Calculated properties

At the DFT (PBEsol) level, rhombohedral Cu3PtCo4O8 in R-3m shows a ΔH_mix relative to PtCoO2 (R-3m) and CuCoO2 (R-3m) of 26.64 meV per atom.